Computed values

Within HSE06 (VASP, on relaxed structures, arrangements: 3, test path: True), the Si(001)/SiO2 interface (model A) with Si hopping via O-Si⁴⁺-O around site 18 (θ(Si-O-Si) = 144°, 154°) is found to have a migration barrier of 2.01 eV. C hopping along NH(for O)-Si⁴⁺-NH(for O) at a Si(001)/SiO2 interface, model B (around 4: Si-O-Si 125° and 131°) at -3.0% strain was studied in HSE, where its migration barrier equals 2.20 eV. Within HSE, H hopping along Si⁰-Si¹⁺-O at a Si(110)/SiO2 interface, model G (entry 52: Si-Si 2.37 Å, Si-O-Si 150°) is found to have a migration barrier of 0.14 eV. Within HSE, F hop at Si(110)/SiO2 (interface model D, q = -1, path Ge→O→Si³⁺, Ge in place of Si³⁺, across site 14, θ(Si-O-Si) = 139°) (remark: the structure didn't stay intact) is found to have a migration barrier of 1.51 eV. Within HSE, As migration along the O–Ge–O path (Ge substituting for Si⁴⁺) at the Si(001)/SiO2 interface (model A, around site 28, Si–O–Si angles of 148° and 148°) is found to have a migration barrier of 0.9 eV. Cu diffusion via the O-Si⁴⁺-O path in a-SiO2 with net charge +1 (model B, site 70, Si-O-Si bond angles of 132° and 141°) was studied in r2SCAN (VASP, relaxed, arrangements: 3, cutoff ev: 520, force limit: 0.025, test path: True), where its migration barrier equals 0 eV. S migration along the Si³⁺–O–Si⁴⁺ bridge at the Si(110)/SiO2 interface (model B, across site 26, ∠Si–O–Si = 138°) was studied in r2SCAN (VASP, on a learned potential's structure), where its migration barrier equals 0.22 eV. the B jump across Si(II)-O-Si(IV) bridge no. 21 (bond angle 150°) in model B of the SiO2/Si(001) interface was studied in HSE06 (CP2K, on relaxed structures, arrangements: 3, mesh: 1, test path: True), where its migration barrier equals 0.56 eV.